First-principles data

Formula	Symmetry	Theory	Calculated smallest direct gap [eV]
K2RbYI6	R3, rhombohedral	HSE	4.688